Computed values

Formula	Case	Method	Remark	+2/0 CTL referenced to the 4H-SiC VBM [eV]	+2/0 transition level below the CBM of 4H-SiC [eV]	Defect level (+2/0) above EV of a-SiO₂ [eV]	Thermodynamic transition level (+2/0), energy below the conduction band minimum of amorphous SiO₂ [eV]
substitutional Si on the C site near the SiO₂/4H-SiC(112̄0) interface	4H-SiC side of interface 1, depth 0.5 Å, site with 4 Si neighbors	HSE06	one site in one model; this method missed its lab check	0.85	2.28	3.26	4.22